DFT results

Formula; Space group; System; Theory; Remark; Result
CdS3Se2Zn4; R3m; -; DFT (r2SCAN); -; density of states N(E) averaged over approximately E_F ± 0.2 eV 0.127 states/eV per atom
TiAl3-type Pd3Ta; -; ε_[100] = +1.6%, uniaxial; DFT (r2SCAN); -; "density of states N(E) averaged over approximately E_F ± 0.2 eV 0.346 states/eV per atom; ⟨v_F⟩ 5.492 10⁵ m/s; E_strained − E_unstrained 1.883 meV atom⁻¹; uniaxial stress (tension positive) 2.468 GPa"
SSe4Y5; I4/mmm; -; DFT (PBEsol); -; density of states N(E) averaged over approximately E_F ± 0.2 eV 0.470 states/eV per atom
MgPdZnZr; F-43m; -; DFT (r2SCAN); -; "density of states N(E) averaged over approximately E_F ± 0.2 eV 0.476 states/eV per atom; ⟨v_F⟩ 4.207 10⁵ m/s"
AlCr5GaMo; Pmm2; -; rSCAN; -; density of states N(E) averaged over approximately E_F ± 0.2 eV 0.661 states/eV per atom
AuV2; C2/m; ε_biax = +1% in the (100) plane; hybrid DFT (HSE06); -; "density of states N(E) averaged over approximately E_F ± 0.2 eV 0.615 states/eV per atom; E_strained − E_unstrained 2.347 meV atom⁻¹; mean in-plane stress (negative in compression) 2.608 GPa"
SrCaPd2Al4Si2; C2; +2.4% biaxial strain in the (100) plane; hybrid DFT (HSE06); -; "density of states N(E) averaged over approximately E_F ± 0.2 eV 0.215 states/eV per atom; mean in-plane stress (negative in compression) 3.239 GPa"
C15 NbCo2; Fd-3m; -; r²SCAN+SOC; -; density of states N(E) averaged over approximately E_F ± 0.2 eV 1.471 states/eV per atom
MoNiO3; R-3; -; WC; -; "density of states N(E) averaged over approximately E_F ± 0.2 eV 0.377 states/eV per atom; spin polarisation of the electronic states near the Fermi level 35.16 %; maximum site-projected spin moment 1.136 μB"
TiNb3CN3; R3m; -4.5% biaxial strain in the (10-10) plane; MVS; -; density of states N(E) averaged over approximately E_F ± 0.2 eV 0.357 states/eV per atom
CPuRu3; Pm-3m; -; MS-PBEl; -; "density of states N(E) averaged over approximately E_F ± 0.2 eV 1.985 states/eV per atom; spin polarisation of the electronic states near the Fermi level 79.36 %; maximum site-projected spin moment 4.540 μB"
Pt2AuSn4; R-3m; -; DFT (PBEsol); -; density of states N(E) averaged over approximately E_F ± 0.2 eV 0.321 states/eV per atom
AuNi2Zn; I4/mmm; ε_biax = -2.25% in the (001) plane; r²SCAN-L; doubtful: the average over energy may be far from the value at the Fermi level itself, and can even change the other way; density of states N(E) averaged over approximately E_F ± 0.2 eV 0.888 states/eV per atom
AgPt6Sc; P4/mmm; ε_biax = +1.6% in the (001) plane; r²SCAN+SOC; -; "density of states N(E) averaged over approximately E_F ± 0.2 eV 0.958 states/eV per atom; E_strained − E_unstrained 6.190 meV atom⁻¹; mean in-plane stress (negative in compression) 3.736 GPa"
Sn3S; P6322; -; mBEEF; doubtful; density of states N(E) averaged over approximately E_F ± 0.2 eV 0.443 states/eV per atom
V3W2; C2/m; -; optB88-vdW; -; density of states N(E) averaged over approximately E_F ± 0.2 eV 1.046 states/eV per atom
MnPt2Sn; Fm-3m; -; MS2; -; "density of states N(E) averaged over approximately E_F ± 0.2 eV 0.430 states/eV per atom; ⟨v_F⟩ 7.742 10⁵ m/s; spin polarisation of the electronic states near the Fermi level -12.35 %; maximum site-projected spin moment 3.919 μB"
Fe4IrPd3; P4/mmm; -; hybrid DFT (HSE06); -; "density of states N(E) averaged over approximately E_F ± 0.2 eV 0.380 states/eV per atom; spin polarisation of the electronic states near the Fermi level -46.34 %; maximum site-projected spin moment 3.591 μB"
Cu3NiPd; C2/c; -; DFT (PBEsol); -; density of states N(E) averaged over approximately E_F ± 0.2 eV 0.606 states/eV per atom
marcasite-type nickel diselenide; Pnnm; -; rMS-RPBEl; -; density of states N(E) averaged over approximately E_F ± 0.2 eV 0.581 states/eV per atom
BaPtGe3; I4mm; -; LAK; -; density of states N(E) averaged over approximately E_F ± 0.2 eV 0.338 states/eV per atom
MnMo2S2Se4; P3m1; -; rVV10; "not the ground state; doubtful"; "density of states N(E) averaged over approximately E_F ± 0.2 eV 0.349 states/eV per atom; spin polarisation of the electronic states near the Fermi level 39.38 %; maximum site-projected spin moment 1.567 μB"
SiP; P63mc; -; DFT-LDA; -; "density of states N(E) averaged over approximately E_F ± 0.2 eV 0.282 states/eV per atom; ⟨v_F⟩ 7.839 10⁵ m/s"
HfSe4Ta; P-3m1; fixed TaPtSe4 cell; DFT (r2SCAN); -; density of states N(E) averaged over approximately E_F ± 0.2 eV 0.396 states/eV per atom
Pd3Cu2; R-3m; -; HSE12; -; density of states N(E) averaged over approximately E_F ± 0.2 eV 0.399 states/eV per atom
rhombohedral nickel carbide; -; -; vdW-DF-cx; -; density of states N(E) averaged over approximately E_F ± 0.2 eV 0.661 states/eV per atom
CSY2; R-3m; -; DFT (PBEsol); -; density of states N(E) averaged over approximately E_F ± 0.2 eV 0.096 states/eV per atom
AlCdHfPd; F-43m; -; SCAN; -; "density of states N(E) averaged over approximately E_F ± 0.2 eV 0.330 states/eV per atom; ⟨v_F⟩ 7.085 10⁵ m/s"
hafnium ditelluride; P63mc; -; r²SCAN+rVV10; -; density of states N(E) averaged over approximately E_F ± 0.2 eV 0.189 states/eV per atom
Cd3SnSe3Te; Amm2; on the lattice of Pb3SnSe3Te; DFT (PBEsol); -; density of states N(E) averaged over approximately E_F ± 0.2 eV 0.131 states/eV per atom
Hg4PbS3Se2; C2/m; fixed PbCd4S3Se2 cell; DFT-LDA; -; density of states N(E) averaged over approximately E_F ± 0.2 eV 0.125 states/eV per atom
LaCuPO; R-3m; -; mBEEF; -; density of states N(E) averaged over approximately E_F ± 0.2 eV 0.464 states/eV per atom